| crystal | space group | system | theory | remark | result |
|---|---|---|---|---|---|
| Nb2W2Se5Te3 | P1 | Bi substituting for Te (site 3 of 3), 1 in 6 | DFT (LDA) | doubtful: it includes the strain energy of another functional's geometry | substitutional energy 0.8 eV |
| Ba2SiS4 | P21/m | neutral Ba vacancy defect (11-fold site), 28-atom simulation cell | r2SCANh | - | net magnetic moment of the simulation cell (spin only) 2 μ_B; maximum local spin moment 0.283 μ_B |